First-principles data

PBEsol ΔSCF on r2SCAN+rVV10 geometries predicts that a C atom (in C7H12NOZr; bonded to 3 H and N; one of 2 alike) of the adsorbed product of the step O-Zr(C5H5)(NMe2)2* + H2O → O-Zr(C5H5)(NMe2)(OH)* + HNMe2 (earlier: ZrCp(NMe2)3 binds at O-H and loses NMe2 as HNMe2) on amorphous InGaZnO4 with 6.9 OH per nm² (coverage 0.86 per nm²) (remark: its lab check passed, but had no case like this; one small patch, and a learned potential made the glass; the surface is metastable, as it has a lower form; the product may have lower forms) has a C 1s core-level binding energy (CLBE, from the surface's pre-adsorption vacuum level, aligned to one measured peak) of 290.21 eV.
PBEsol predicts that the band of the Si-O stretch of OH bonded to Hf and Si (mixed with the torsion of OH bonded to Si; 2 modes per cell) at the reacting site before the step O-H* + O-Hf(OH)3* → (O)2Hf(OH)2* + H2O (earlier: HfCl4 binds at O-H and loses Cl as HCl, then H2O replaces the grafted group's Cl with OH, releasing HCl (three times)) on a-SiO₂ (4.1 OH/nm²) (supercell cross-section 1.5 nm²) (remark: not checked against measurements; one small patch, and a learned potential made the glass; rough, from few k-points) has an IR intensity per cell summed over both in-plane directions of 480 km/mol.
HSE06 gives substitutional Ga on the P site (Ga_P) in zinc-blende indium phosphide [F4̄3m] (charge 0, spin 1, about C3v symmetry, nucleus: In with 3 P at 2.54 to 2.57 Å and 1 Ga at 2.69 Å, 2.69 Å from the atom with the most spin, mean of 3 alike) (remark: the ground state is unsure; the isotropic part lacks core polarization) a smallest-magnitude principal value of the ¹¹⁵In hyperfine tensor of 235 MHz, an intermediate-magnitude principal value of the ¹¹⁵In hyperfine tensor of 237 MHz and a ¹¹⁵In hyperfine A-tensor eigenvalue with the largest absolute value of 376 MHz.
DD-r2SCAN predicts that La on Hf's site next to Mg on Hf's site in HfO2 [Pca21] (in its lowest form at each charge) (remark: the pair may not be bound; not checked against measurements) has a (3−/−) transition level above the valence band of 2.12 eV, a pressure coefficient of the (-1/-3) charge transition level with respect to the valence band edge of 15 meV/GPa and a pressure coefficient of E_C − ε(-1/-3) of -3 meV/GPa.
binary-encounter-Bethe (BEB) theory on G0W0 levels//ωB97X-D3(BJ) predicts that gaseous GaI2 (name: gallium diiodide) (remark: not checked against measurements) has a total electron-impact ionization cross section Q_ion(70 eV) of 14.2 Å², a total electron-impact ionization cross section Q_ion(100 eV) of 13.0 Å², a total electron-impact ionization cross section Q_ion(200 eV) of 9.65 Å², a total electron-impact ionization cross section Q_ion(500 eV) of 5.53 Å² and a total electron-impact ionization cross section Q_ion(1000 eV) of 3.37 Å².
r2SCAN on HSE06 geometries predicts that substitutional Hg on the Si site (Hg_Si) in β-silicon nitride (charge 0, spin 1, about Cs symmetry, nucleus: N with 3 Si at 1.72 to 1.73 Å, 4.79 Å from the atom with the most spin, mean of 2 alike) has a ¹⁴N nuclear quadrupole coupling constant of -1.99 MHz and a Voronoi atomic spin population ρ of 0.063 electrons.
HSE06 ΔSCF on r2SCAN geometries gives a Zn atom (neighbours O at 1.90, 1.99, 2.03 and 2.06 Å; nearest metal Zn at 2.68 Å; 2.35 Å from the defect) at interstitial H (charge +1; as a hydroxyl; nearest metals Zn at 2.3 Å, Zn at 2.4 Å, In at 2.5 Å, In at 2.7 Å and Zn at 2.9 Å) in amorphous indium-zinc oxide (1:5 In:Zn) (remark: not checked against measurements; a learned potential made the glass; without the cell's charged background, about 0.2 eV higher per unit of positive charge) a Zn 2p chemical shift in binding energy, referenced to the average of all Zn sites in the defect-free film of 0.27 eV.
r2SCAN+rVV10 with PBEsol's Born charges and ε∞ predicts that Zn-substituted perovskite SrZrO₃ (1 Zn on Sr sites per 8 formula units) (stress-free, space group Pm, pseudocubic axes a ≤ b ≤ c, single domain at 0 K and fixed strain) (remark: not checked against measurements; the cell is polar, so this may be a frozen ferroelectric's response) has a large-signal ε_r (E ∥ a, ±1 MV/cm) of 30.8, a P_ind at 1 MV/cm along the less polarizable of +a and −a of 2.63 μC/cm², an energy stored per unit volume at 1 MV/cm along a, in the less easily polarised sense of 1.30 J/cm³, an induced dipole moment per unit volume along a at 1 MV/cm (softer bias polarity) of 2.64 μC/cm² and a dielectric energy density under 1 MV/cm applied in the more polarizable sense along a of 1.33 J/cm³.
r²SCAN predicts that a Zn atom (with a share of the trapped electrons; neighbours O at 1.97, 2.11 and 2.15 Å; nearest metal Ga at 2.58 Å; 1.71 Å from the defect) at an O vacancy holding one H (charge -1; as H on metal; the missing O was bonded to 1 In, 1 Ga and 1 Zn; nearest metals Ga at 1.6 Å, Zn at 1.7 Å, In at 2.5 Å, Zn at 3.2 Å and Ga at 3.2 Å) in amorphous In-Ga-Zn oxide (In:Ga:Zn = 1:2:1) (remark: not checked against measurements; a learned potential made the glass; metals trap two of the electrons, and in HSE06 such forms are almost never as stable as charge +1; without the cell's charged background, about 0.2 eV higher per unit of positive charge; with the core hole its sign may differ) has a Zn 1s BE shift (initial state only) vs. mean Zn BE of the defect-free film of 0.43 eV and an initial-state ΔBE(Zn 1s) vs. the same atom without the defect of 0.37 eV.
rev-vdW-DF2 predicts that the band of the rock of CH3 bonded to Si (the highest in wavenumber of 3 such; 3 modes per cell) at the reacting site after the step O-H* + SiMe3(NMe2) → O-SiMe3* + HNMe2 on Si₀.₅Ge₀.₅(100) with OH on the Si atom and H on the Ge atom of every dimer, alternating sides along the row (supercell cross-section 1.2 nm²) (remark: one random arrangement of the alloy; the product may have lower forms) has an ω_harm (intensity-weighted mean) of 845 1/cm.
optB88-vdW//rev-vdW-DF2 gives the reaction SiH3CH3* → CH3* + SiH3* on Si-terminated CoSi2(111) precovered with 3.6 CO per nm² (1.12 nm² cell) (remark: not checked against measurements) a ΔE_rxn (species adsorbed separately) of -0.36 eV.
r²SCAN predicts that Si in place of Al at the IrAl(110) / TaN(0001) (WC-type, Ta-terminated) coincidence interface (most favorable segregation site, 1 solute per 1.14 nm², supercell with 9:16 surface cells, rotation angle 5.9°, in-plane strains in TaN of -0.4% and -4.2%) (remark: an idealized interface, with no sites tried inside the TaN) has a distance from the Si solute to the nearest Ir atom of 2.45 Å, a distance from the Si solute to the nearest Ta atom of 2.66 Å, a distance from the Si solute to the nearest Al atom of 2.97 Å, a Bader charge of the Si solute of 0.75 e, a Hirshfeld magnetic moment of the Si solute of 0.00 Bohr magnetons and a Voronoi volume V_V of solute Si of 13.8 Å³.
r2SCAN+rVV10 gives the TiO₂-terminated (001) surface of tetragonal SrTiO₃, bare before adsorbing 14.9 HF per nm² (1.21 nm^2 surface supercell) (remark: a rebuilt layer, which a real surface needn't reach; from a provisional projection) an initial-state average ICOHP of the back bonds to O left unbroken, for surface Ti that gains 2 added F neighbors of -4.88 eV and an ICOHP_avg,after of retained Ti–O back bonds for surface Ti coordinated by 2 added F of -4.97 eV.
B3LYP-D4/C-PCM gives TS2 (aqueous Sn–O cleavage by HF₂⁻, Sn(OH)₃-OSn(OH)₃ cluster model of SnO₂) (3 further explicit waters, etchant at 1 mol/L, a path on which the metal first binds the new group; at this point: Sn-F forms) an internuclear distance of the scissile Sn–O bond to the leaving group of 2.135 Å, an absolute value of the imaginary frequency of 87 1/cm, a forming Sn–F bond distance of 2.972 Å and an angle between the incoming and leaving groups at the reaction center of 74 degrees.
r2SCAN molecular dynamics predicts that the recoil ejection of F from the surface of H-passivated Si(111) (initially one H per top-layer Si) with HF added at a coverage of 2.6 nm⁻² (4.881 eV primary knock-on atom F in the topmost position, 1 F–Si bond to the slab, directed along the normal toward vacuum, 1.15 nm² cell, 0 K, one simulation) has a net potential-energy increase ΔE_p after 7.88 fs of 0.82 eV, a net potential-energy increase ΔE_p after 16.75 fs of 1.78 eV, a net potential-energy increase ΔE_p after 33.25 fs of 1.93 eV, a net potential-energy increase ΔE_p after 55.75 fs of 3.13 eV and a net potential-energy increase ΔE_p after 142.75 fs of 4.06 eV.
transition-state theory on PBEsol with r2SCAN+rVV10's prefactor predicts that a single W adatom on W(110) with Ir in a quarter of its top layer (remark: not checked against measurements; the added element's arrangement is assumed) has a hopping rate per path in the easiest direction at 25 °C of 6.1e-15 s⁻¹, a hopping rate per path in the easiest direction at 100 °C of 1.4e-09 s⁻¹, a hopping rate per path in the easiest direction at 250 °C of 0.0018 s⁻¹ and a hopping rate per path in the easiest direction at 400 °C of 4.2 s⁻¹.
r²SCAN gives substitutional Bi on the Ga site (Bi_Ga) in zinc-blende gallium arsenide [F4̄3m] (minimum-energy configuration at every charge state) a principal value of the isotropic elastic dipole tensor, P, for q = 0 (positive = expansive) of 10.9 eV.
r²SCAN gives a pair made of substitutional C on the As site and substitutional Si on the B site (C_As–Si_B) in cubic boron arsenide [F4̄3m] (charge 0, C3v symmetry, atom: the defect's Si, with 1 C, 3 As and 3 B as neighbours) a highest local vibrational mode (LVM) frequency with only this atom allowed to move of 455 1/cm, a middle principal Einstein frequency of the atom with the rest of the lattice held fixed of 415 1/cm and an Einstein wavenumber along the softest principal axis (all other atoms fixed) of 415 1/cm.
HSE06 on r2SCAN geometries gives an O atom (bonded to 3 In; to 4 In without the defect; 2.70 Å from the defect) at an O vacancy holding one H (charge -1; as H on metal; the missing O was bonded to 4 In; nearest metals In at 2.0 Å, In at 2.2 Å, In at 2.4 Å, In at 2.6 Å and Ga at 3.4 Å) in amorphous indium-gallium oxide (2:1 In:Ga) (remark: such values missed their lab check; a learned potential made the glass; it may ionize in a larger cell; metals trap two of the electrons, and in HSE06 such forms are almost never as stable as charge +1; includes a lasting rearrangement of the glass) a NQCC C_Q for ¹⁷O of 4.37 MHz.
harmonic transition-state theory on optB88-vdW//rev-vdW-DF2 gives the reaction Ir(C2H4)2(acac)* → Ir(C2H4)(acac)* + C2H4* on Ir(111) precovered with 5.6 NH per nm² (1.61 nm² cell, acac: acetylacetonate) (remark: the same calculation in rev-vdW-DF2 missed its lab check on clean surfaces' barriers; the layer has a lower arrangement that the search missed; the layer rearranges into a higher form than its reference, and a lower one may exist; the search may have missed a lower arrangement of the layer; any barrier to entering the layer is left out; may be too fast, as any rise to the separated fragments isn't counted) a log10 of the reactive uptake coefficient at 300 °C, excluding site blocking by the layer of -2.2.
HSE06 predicts that a pair made of substitutional Hf on the Al site and substitutional Zr on the Al site (Hf_Al–Zr_Al) in wurtzite aluminum nitride [P6₃mc] (charge 0, spin 1, about Cs symmetry, nucleus: Zr with 5 N at 2.09 to 2.79 Å, part of the defect and with the most spin) (remark: hardly checked against measurements for such a metal; the ground state is unsure; much of the isotropic part may be the PAW potential's error; the isotropic part is numerically unsure by about 3 MHz; the orbital term is left out, and may be large; the isotropic part lacks core polarization) has a smallest-magnitude principal value of the ⁹¹Zr hyperfine tensor of -5.20 MHz, a zirconium-91 principal hyperfine coupling (intermediate in magnitude) of 18.1 MHz and an A(⁹¹Zr) principal value (largest in magnitude) of 18.9 MHz.
optB88-vdW//rev-vdW-DF2 predicts that CH₂ on Mo(110) precovered with 1.7 ethylbenzene molecules per nm² (1.75 nm² cell, PhEt: ethylbenzene) (remark: the same calculation in rev-vdW-DF2 missed its lab check on clean surfaces; the search may have missed a lower arrangement of the layer; the clean surface's cell may differ in width) has an E_ads − E_ads(clean surface), positive if weaker of -0.01 eV.
PBEsol gives Nb cluster with 6 atoms on Rh(111) (not reacted with the substrate) (remark: the same calculation in r2SCAN+rVV10 missed its lab check) a total energy difference, heaped or upright configuration minus flat-lying configuration of 1.03 eV.
ωB97M-V/SMD//B3LYP-D4 gives the intermediate in the aqueous cleavage of the Si-O bond of Si(C2H5)(CH3)2-OSiH3 (a cluster model of a silylated oxide or low-k film) by F⁻ (3 further explicit waters, etchant at 1 mol/L, associative path; at this point: adduct) a WBI of the Si–O bond to the leaving group of 0.46, an intrinsic atomic orbital (IAO) charge on the Si center of 1.53 e, an IAO charge q(O) of the leaving atom of -1.02 e and a Si-F WBO (newly formed bond) of 0.33.
r2SCAN+rVV10 predicts that the ligand transfer F* + SiHCl(CH3)2 → Cl* + SiHF(CH3)2, which hands Cl to a top Ga atom (originally bonded to 5 F) on amorphous GaF3 (1.39 nm² cell) (remark: one site of one small amorphous model) has a chlorine-gallium distance in the transition-state geometry, for the bond that forms of 2.24 Å, a silicon-fluorine distance in the transition-state geometry, for the bond that forms of 2.02 Å, a Si-Cl separation at the saddle point (bond broken in the reaction) of 2.43 Å, a F-Ga separation at the saddle point (bond broken in the reaction) of 1.86 Å and a lower bound on the imaginary-mode wavenumber of the transition state of 129 1/cm.
RPBE//r2SCAN+rVV10 gives the reaction Sn* + DME(g) → Sn(DME)* (DME = 1,2-dimethoxyethane) at a top Sn atom (originally bonded to 6 F) on SnF₄(001) slab (1.65 nm^2 surface supercell) (remark: not checked against measurements) an energy change on ligand uptake of -0.40 eV.
r2SCAN+rVV10 gives GaN(0001), with NH2 on three in four of the top Ga atoms and NH3 on the rest, after adsorbing 5.7 HF per nm² (1.05 nm² cell) (remark: from a provisional projection; the polar slab has an unscreened field) an arithmetic mean of the H-N ICOHP over added H atoms bonded to 1 N of -8.78 eV and a mean H-N bond order (ICOBI) for added H bonded to 1 N of 0.83.
HISS predicts that interstitial oxygen close to the interface of o-Hf₀.₅Zr₀.₅O₂(100) with amorphous SiO₂ (5.6 Å into the orthorhombic Hf0.5Zr0.5O2 from interface 2, bonded to 2 Hf + 1 O at charge 0, bonded to 2 Hf + 1 Zr at charge -2) (remark: one site in one model; the same calculation in HSE06 missed its lab check) has a spacing of the (q/q−1) and (q+1/q) charge transition levels, U_eff = ε(q/q−1) − ε(q+1/q), at q = -1 of -1.30 eV.
TASK predicts that an O vacancy with added 2 H near the interface of SiO2 on Si(001) (model 3) (5.6 Å into the a-SiO₂ from interface 1) (remark: one site in one model; shallow levels aren't counted; includes a wider rearrangement of the stack) has a charge state stable for all Fermi levels in the Si band gap of 0.00 e.
rev-vdW-DF2 gives an ordered monolayer of the carboxylic acid C13H26O2 (R-COOH → RCOO* + H*, R = dodecyl, H* on a surface anion) on uncoated hexagonal La₂O₃ (0001) (grafting density 3.74 molecules/nm², 2 per simulation cell) (remark: not checked against measurements; includes a rearrangement of the surface) a per-molecule reaction energy ΔE_r (from the uncoated surface and gaseous reactant, ΔE_r < 0 favorable) of -2.84 eV and a reaction energy per unit area relative to the uncoated surface and gas-phase molecules (negative = favorable) of -10.6 eV/nm².
HSE06 ΔSCF on r2SCAN geometries gives an O atom (neighbours Zn at 1.97 Å (which has 4 O), Zn at 1.97 Å (5 O), Zn at 1.98 Å (4 O), Zn at 2.05 Å (5 O); 2.53 Å from the defect) at interstitial H (charge -1; as H on metal; nearest metals Zn at 1.6 Å, Zn at 1.7 Å, Zn at 2.7 Å, Zn at 2.9 Å and Zn at 3.0 Å) in amorphous gallium-zinc oxide (1:5 Ga:Zn) (remark: not checked against measurements; a learned potential made the glass; usually not the lowest form at this charge; includes a lasting rearrangement of the glass; without the cell's charged background, about 0.2 eV higher per unit of positive charge) an O 1s chemical shift in binding energy, referenced to the average of all O sites in the defect-free film of -1.03 eV.
ωB97M-V/SMD//B3LYP-D4 predicts that the aqueous cleavage of the Si-As bond of SiF3-AsH2 (a cluster model of arsenic-doped silicon) by HF (3 further explicit waters, etchant at 1 mol/L, associative path) (remark: this method missed its lab check) has a ΔE_el(separated reactants → reactant complex) of -16.3 kJ/mol, a ΔE_el(separated reactants → TS1, Si–F formation + H transfer) of -12.3 kJ/mol, a ΔE_el (separated reactants → INT1 adduct) of -50.9 kJ/mol, an electronic energy of TS2 (Si–O bond formation) relative to separated reactants of -14.4 kJ/mol, an electronic energy of the second intermediate (adduct) relative to the isolated reactants of -27.1 kJ/mol and an electronic energy change from the separated reactants to the third transition state, in which the Si–As bond is cleaved and H is transferred of -14.8 kJ/mol.